optB88-vdW//rev-vdW-DF2 gives the reaction Ru(Me-amd)2(CO)2* + O* → Ru(Me-amd)(CO)2* + CH3NC(CH3)(O)NCH3* on Ru(10-15) (Me-amd: N,N'-dimethylacetamidinate) (remark: the same calculation in rev-vdW-DF2 missed its lab check; a much lower path may exist; only an estimate, as no saddle converged; further bonds break past the saddle) an ETS − EIS, with the reactants adsorbed separately as the initial state of 2.51 eV.